{"formula": "Pu4Sb3P", "sg": "Pm-3m", "xc": "HSE06", "remark": "doubtful: it includes the strain energy of another functional's geometry", "ΔH_mix relative to PuSb (Fm-3m) and PuP (Fm-3m) [meV/atom]": -121.2}